Task: estimate the PBEsol on r²SCAN geometries result for Li in solid solution in B2 Zr1 [P6/mmm] (element-rich limits at μi = μi(pure element) or where a vacancy formation energy reaches zero, other compounds neglected) (remark: the same calculation in r2SCAN missed its lab check; may not be converged with the cell's size; this route is in doubt).
Answer: equilibrium activation energy Q for diffusion via Zr vacancies in the Zr-rich limit, measured from its lowest-energy site 10.77 eV and Q (V_Zr mechanism, equilibrium, B-rich, from the most stable site) 7.53 eV

Task: estimate the RPBE on r²SCAN geometries result for Re in solid solution in Si2 Zr1 [Cmcm] (element-rich limits at μi = μi(pure element) or where a vacancy formation energy reaches zero, other compounds neglected) (remark: the same calculation in r2SCAN missed its lab check; this route is in doubt).
Answer: equilibrium activation energy Q for diffusion via Zr vacancies in the Zr-rich limit, measured from its lowest-energy site 8.84 eV and Q (V_Zr mechanism, equilibrium, Si-rich, from the most stable site) 5.52 eV

Task: estimate the PBEsol on r²SCAN geometries result for dissolved Re in ZrC [Fm-3m] (rich limits set by the pure elements or spontaneous vacancies, ignoring other compounds) (remark: the same calculation in r2SCAN missed its lab check; this route is in doubt).
Answer: equilibrium activation energy Q for diffusion via Zr vacancies in the Zr-rich limit, measured from its lowest-energy site 11.33 eV and Q (V_Zr mechanism, equilibrium, C-rich, from the most stable site) 10.36 eV